BiSrK in F-43m was studied in GGA-PBEsol (remark: doubtful), where its mean electronic dielectric constant ε∞ equals 7.056, its isotropic average of the lattice thermal conductivity tensor at room temperature equals 2.313 W/m-K, its average κL at room temperature (isotopically pure) equals 2.320 W/m-K and its polarization-averaged long-wavelength refractive index equals 2.656. LiCsH4N2 in Pm was studied in HSE, where its theoretical Eg^dir equals 3.672 eV. PbZn2SeTe2 in Cm was studied in MS2, where its harmonic mean of the directional hole effective masses equals 0.402 m₀. Within HSE, BiInLi2Te4 in P2/m is found to have a formation energy from the elements of -0.60 eV atom⁻¹. In2CuPdAu2 in P-4m2 was studied in GGA-PBEsol, where its lowest ω_opt(Γ) (< 0 if imaginary) equals 60.02 cm-1. vacancy-ordered double perovskite caesium hafnium chloride was studied in SG4, where its mean electronic dielectric constant ε∞ equals 2.837, its polarization-averaged long-wavelength refractive index equals 1.684 and its birefringence (ne − no) equals 0.000. Within LDA, Mo2Ti in Cmmm is found to have a density of states N(E) averaged over approximately EF ± 0.2 eV of 1.099 states/eV per atom. Within LDA, damiaoite (In2Pt) (+2.4% (111) biaxial strain) (remark: without LO-TO splitting) is found to have a maximum zone-center phonon frequency (no LO-TO splitting) of 150 cm-1.